First-principles data

| Crystal | Symmetry | Case | Method | Remark | Formation energy [eV] |
|---|---|---|---|---|---|
| GaAl3N4 | P-1 | neutral N vacancy (site 2 of 5), 32-atom cell, from the pure elements | PET-OMat-S (machine-learned potential) | - | 4.44 |
| CaIn2Bi | P4/mmm | neutral Ca vacancy, 32-atom cell, from the pure elements | DFT-r2SCAN | doubtful | 2.05 |
| Sc₃Ni₈In | P3m1 | neutral scandium vacancy (next to 12 Ni and 4 Sc), 36-atom simulation cell, with respect to the elemental phases | SevenNet-l3i5 (machine-learned potential) | - | 2.36 |
| LaPd₄B | P6/mmm | neutral palladium on the lanthanum site (6-fold site), 36-atom simulation cell, with respect to the elemental phases | DFT-r2SCAN | - | 4.13 |